(11-20)-oriented TiNbNi2Zn2 surface (space group P-3m1, No. 164), 8.5 Å thick film
functional: HSE06 hybrid DFT
remark: doubtful: it includes the strain energy of another functional's geometry
surface energy: 2.23 J/m²

TaWCN (space group P-6m2), (11-20) surface, 5.8 Å film
functional: optB88-vdW
remark: doubtful: it includes the strain energy of another functional's geometry
surface energy: 3.37 J/m²

TaIrGe (space group F-43m), (110) surface, 6.3 Å film
functional: r²SCAN+D3(BJ)
surface energy: 2.91 J/m²

Rb2TeBr6 (space group I4/m), (101) surface, 6.2 Å film
functional: HSE06 hybrid DFT
surface energy: 0.04 J/m²

Ag2CdSiSe2Te2 (space group Fmm2), (110) surface, 9.1 Å film
functional: DFT-LDA
remark: doubtful: it includes the strain energy of another functional's geometry
surface energy: 0.51 J/m²

(110)-oriented Mg3Pd2In surface (space group P4/mmm, No. 123), 6.6 Å thick film
functional: MACE-MPA-0 (machine-learned potential)
surface energy: 0.86 J/m²

(11-20)-oriented MgPb2S2Se surface (space group P3m1, No. 156), 6.1 Å thick film
functional: r2SCAN meta-GGA
surface energy: 0.55 J/m²

(001)-oriented Lu5Ir2 surface (space group C2/c, No. 15), 3.5 Å thick film
functional: MACE-MPA-0 (machine-learned potential)
surface energy: 1.09 J/m²

(10-10)-oriented ScPtSn surface (space group P63mc, No. 186), 7.8 Å thick film
functional: r2SCAN meta-GGA
surface energy: 1.67 J/m²

(010)-oriented Sc4CoSb surface (space group C2/c, No. 15), 12.2 Å thick film
functional: r²SCAN+rVV10
surface energy: 0.99 J/m²

(100)-oriented Ti2Co2Al surface (space group P4/mbm, No. 127), 10.1 Å thick film
functional: r2SCAN meta-GGA
surface energy: 2.33 J/m²

(110)-oriented Y2RuNi surface (space group P4/mmm, No. 123), 7.1 Å thick film
functional: DFT-LDA
remark: doubtful: it includes the strain energy of another functional's geometry
surface energy: 1.87 J/m²

(10-10)-oriented WCr2 surface (space group P63/mmc, No. 194), 8.2 Å thick film
functional: HISS
remark: doubtful: it includes the strain energy of another functional's geometry
surface energy: 3.65 J/m²

AuAg (space group Imma), (001) surface, 10.1 Å film
functional: DFT (PBEsol)
surface energy: 1.15 J/m²

(110)-oriented Ni2GaSi surface (space group P4/mmm, No. 123), 3.9 Å thick film
functional: r2SCAN meta-GGA
surface energy: 1.16 J/m²

cesium hexachlorocerate(IV) (space group Fm-3m, No. 225), (111) surface, 12.2 Å thick film
functional: r²SCAN+D4
surface energy: 0.10 J/m²